Task: estimate the optB88-vdW on rev-vdW-DF2 geometries result for an ordered monolayer of the phosphonic acid C10H6F17O3P (R-PO(OH)2 → RPO3H* + ½ H2, R = 1H,1H,2H,2H-perfluorodecyl) on clean Ti(0001) single-crystal surface (molecules packed at 2.25 per nm², 1 to a cell) (remark: not checked against measurements; r2SCAN+rVV10's magnetism here may be an artefact; without spin, though the layer may be magnetic).
Answer: monolayer formation energy per molecule from the uncoated substrate and the vapor (negative values favorable) -5.36 eV